DFT results

Formula	System	Functional	d<sub>min</sub>(O_ads-Ta_surf) [Å]	d<sub>min</sub>(C_ads-Ta_surf) [Å]	Largest Δr(Co–C) upon adsorption [Å]	Largest Δr(C–O) upon adsorption [Å]	Maximum change in C–C bond length upon adsorption [Å]
bare Ta(110) with adsorbed CpCo(CO)2	intact molecule, surface coverage 0.81 nm^-2	r²SCAN+rVV10	2.19	2.12	0.270	0.256	-0.020